At the HISS level, a V_O–N complex (2 N in place of 2 O next to the vacancy) near the a-SiO2/a-InGaZnO4 interface in model 2 (0.5 Å into the a-InGaZnO4 from interface 2) (remark: one site in one model; one charge is only metastable; the glass itself may hold the carrier; the defect moves or rebonds away from this site; includes a wider rearrangement of the stack; the same calculation in HSE06 missed its lab check) shows a Fermi level above the amorphous InGaZnO4 VBM at which charge states 0 and -2 have equal formation energy of 4.06 eV.

At the TASK level, near-interfacial O_i defect in an a-Al2O3/a-InGaZnO4 stack (3.9 Å into the amorphous InGaZnO4 from interface 1, bonded to 1 Ga + 2 O at charge +2, bonded to 1 Ga + 2 In at charge -2) (remark: one site in one model; the glass itself may hold the carrier; the same calculation in HSE06 missed its lab check) shows a Fermi level above the amorphous InGaZnO4 VBM at which charge states 0 and -2 have equal formation energy of 0.60 eV.